DFT results

When a surface Cu atom (bonded to 8 Cu, and to N of the adsorbate; 0.2 Å above the adsorbate-free surface's top heavy atom; one of 2 alike) beside the adsorbed product of the step SiMe3(NMe2) → SiMe3* + NMe2* on clean Cu(100) surface (coverage = 0.99/nm2) is calculated with r²SCAN+rVV10 (remark: the product may have lower forms), the shortest bond length Cu-Cu is 2.54 Å, the longest bond length Cu-Cu is 2.60 Å and the bond length Cu-N (to the adsorbate) is 2.00 Å.